DFT results

bare Ir(111), surface Ir atom (bonded to H and 9 Ir; level with the adsorbate-free surface's top heavy atom; one of 4 alike) beside reacted SiH3(NiPr2) (split into C6H14NSi (on Ir) and 3 × H (on Ir)), coverage 0.98 per nm²
functional: r2SCAN+rVV10
remark: other products may be lower
d_Ir-H: 1.93 angstrom
min. Ir-Ir bond distance: 2.64 angstrom
upper end of the Ir–Ir bond-length range: 2.78 angstrom